CdCuF4 [I4/mcm] | DFT-r2SCAN | elastic stiffness C11 144 GPa | elastic stiffness C12 76.9 GPa | elastic stiffness C13 78.2 GPa | elastic stiffness C33 192 GPa | elastic stiffness C44 31.3 GPa | elastic stiffness C66 42.0 GPa
MgMnO8P2Sr [P-1] | r²SCAN+U | elastic stiffness C45 -4.3 GPa | elastic stiffness C46 1.3 GPa | elastic stiffness C56 3.8 GPa